Calculated properties

polar orthorhombic (Pca21) Hf0.5Zr0.5O2 with Sn on 6.25% of the cation sites and uncompensated vacancies on 3.12% of the O sites (stress-free, one quasi-random Hf15Zr15Sn2O62 cell, single domain, axis 1 the long one and 3 along the polarization as counted from fluorite) was studied in r²SCAN (remark: not checked against measurements), where its elastic constant C11 equals 326 GPa, its elastic constant C22 equals 354 GPa, its elastic constant C33 equals 357 GPa, its elastic constant C23 equals 117 GPa, its elastic constant C13 equals 92 GPa and its elastic constant C12 equals 115 GPa.
Within PBEsol at r2SCAN's lattice, C on Si's site next to a vacancy of Si in alpha-quartz SiO2 (space group P3221) (charge 0, C1 symmetry) (remark: may depend on the cell's size and k-points) is found to have a mean distance from C to 3 O neighbours (for the defect's C) of 1.376 Å and a bond length O-O (the shortest at the defect) of 1.394 Å.
Within r2SCAN+rVV10, an isolated slab with 6 metal-atom layers built from bulk ferroelectric Pca21 Hf0.5Zr0.5O2 in the (010) orientation (polar axis c, Hf and Zr in alternate planes, with 2 HF taken up on each face per 27 Å² cell) (remark: not checked against measurements; sensitive to the arrangement of H; the k-mesh can miss a band edge) is found to have an ionisation energy (mean of both faces) of 7.99 eV, an electron affinity (mean of both faces) of 3.37 eV and a calculated band gap (counting any surface states) of 4.62 eV.
the gas-phase dissociative electron attachment e⁻ + GaF2I → GaFI⁻ + F was studied in r2SCAN-D4//ωB97X-D3(BJ) (remark: not checked against measurements), where its thermochemical threshold energy at 0 K equals 2.07 eV.
Within r2SCAN+rVV10, wurtzite-type Zn0.67Mg0.33O containing Y at 4.17% of cation sites and charge-balancing cation vacancies at 2.08% of cation sites (stress-free, one quasi-random Zn29Mg16Y2O48 cell, uniform polarization reversal through the layered hexagonal structure) (remark: this method missed its lab check; real films switch at far lower fields) is found to have an intrinsic coercive field from the path's steepest slope (forward) of 8.0 MV/cm and an intrinsic coercive field from the path's steepest slope (backward) of 7.2 MV/cm.
Within a collision-limit estimate on r2SCAN-D4//PBE0-D3(BJ), the gas-phase reaction Ti(NHtBu)(NMe2)3 → Ti(NMe2)3 + NHtBu (remark: not checked against measurements) is found to have a log10 of an upper bound on the high-pressure rate constant in s⁻¹ (200 °C) of -18.7, a log10 of an upper bound on the high-pressure rate constant in s⁻¹ (300 °C) of -11.9 and a log10 of an upper bound on the high-pressure rate constant in s⁻¹ (400 °C) of -7.2.
the gas-phase dissociative ionization e⁻ + AlOF → AlO + F⁺ + 2 e⁻ was studied in CCSD(T)//ωB97X-D3(BJ) (remark: not checked against measurements), where its thermochemical threshold energy at 0 K equals 23.32 eV.
Within r²SCAN, hydrogen interstitial near the heterointerface of an amorphous SiO2 film on amorphous InGaZnO4 (3.5 Å into the amorphous InGaZnO4 from interface 1, bonded to 1 O at charge +1, bonded to 1 Ga at charge -1, Fermi level at the VBM of amorphous InGaZnO4, against H2 molecules) (remark: one site in one model; not checked against measurements) is found to have a formation energy (charge +1) of -2.40 eV.
Hf on the B site in cubic BAs (charge +1, Hf relaxed off the site, no free-carrier scattering, 1e20 defects/cm³) was studied in r2SCAN + T-matrix and Boltzmann transport (remark: this method missed its lab check on dopants that give free carriers), where its lattice thermal conductivity at 300 K (free paths limited by boundaries to 20 nm) equals 14.8 W/(m K), its lattice thermal conductivity at 300 K (free paths limited by boundaries to 100 nm) equals 29.6 W/(m K) and its lattice thermal conductivity at 300 K (free paths limited by boundaries to 1000 nm) equals 43.8 W/(m K).
A pair made of the H interstitial and vanadium on the Si site in 4H-SiC (4H polytype, charge +1, C1 but nearly Cs symmetry, local vibrational mode: the 2nd highest of 2) was studied in RPBE at r2SCAN's lattice (remark: may lie within the host's longitudinal optical band), where its harmonic wavenumber equals 1017 cm-1.
The reaction Ru(PhEt)(Et-chd) → Ru(PhEt)* + Et-chd (Ru(PhEt)(Et-chd) = (1-ethyl-1,4-cyclohexadiene)(ethylbenzene)ruthenium) at a full inhibitor layer of acetylacetone (enol) (bound by Hacac + NH2* → C5H7O2* + NH3; 3.4 per nm²), less one molecule per cell, on amorphous Si3N4 surface with 4.3 NH2 nm⁻² and 4.3 NH nm⁻² (1.16 nm² cell) was studied in r2SCAN+rVV10 (remark: not checked against measurements; from a constrained structure, not a true saddle; its edge-sharing tetrahedra may be unusually reactive; one patch of a glass that a learned potential made; the slab has a lower form), where its transition-state energy (relative to the separated reactants) equals 0.16 eV, its activation barrier (from the adsorbed state) equals 1.01 eV and its shift of the transition-state energy by the inhibitor (inhibited less uninhibited surface, each at its best site) equals -0.92 eV.
A Zn atom (bonded to 3 O and 1 H; to 4 O without the defect; 1.79 Å from the defect) at an O vacancy holding one H (charge +1; as H on metal; the missing O was bonded to 1 In, 1 Ga and 1 Zn; nearest metals Zn at 1.8 Å, Ga at 2.2 Å, In at 2.2 Å, Ga at 3.2 Å and Zn at 3.7 Å) in reduced-density amorphous InGaZnO4 (ρ = 4.75 g cm⁻³) was studied in LAK on r2SCAN geometries (remark: such values missed their lab check; a learned potential made the glass), where its quadrupole coupling C_Q of ⁶⁷Zn equals 25.9 MHz.
Within optB88-vdW//r2SCAN+rVV10, the reaction O-H* + MoO2Br2 → O-MoO2Br* + HBr on a-Al2O3 with an OH site density of 7.2 sites/nm² (1.11 nm² cell) (remark: r2SCAN+rVV10 missed its lab check on barriers; includes a surface proton's move; one patch of a glass that a learned potential made; other bonds change too; the slab has a lower form) is found to have an activation barrier (from the adsorbed state) of 0.69 eV.
(1,3-cyclohexadiene)(p-cymene)ruthenium adsorbed on a full inhibitor layer of aniline (bound by aniline → C6H6N* + ½ H2; 1.9 per nm²) on bare Ru(0001) surface (1.57 nm² cell, gas at 10 Pa) was studied in transition-state theory on r2SCAN+rVV10 (remark: not checked against measurements; with estimated vibrations), where its log10 of the equilibrium fractional coverage by the intact molecule, ignoring reactions (250 °C) equals -4.3.
BMe3 adsorbed on fluorinated monoclinic HfO2(-111), with 18.3 F per nm² (coverage 0.76 per nm², intact) was studied in HSE06-D3//r2SCAN+rVV10 (remark: not checked against measurements; the surface is metastable, as it has a lower form), where its adsorption energy (negative if bound) equals -0.47 eV.
the prereactive complex in the gas-phase abstraction reaction of H atoms with Ta(CH3)3Cl2 forming Ta(CH3)3Cl and HCl (doublet) was studied in ωB97X-D3(BJ), where its Ta-Cl distance (bond that the reaction breaks) equals 2.46 Å, its Ta-Cl Mayer bond order (bond that the reaction breaks) equals 0.76, its H-Cl distance (bond that the reaction forms) equals 1.82 Å and its H-Cl Mayer bond order (bond that the reaction forms) equals 0.29.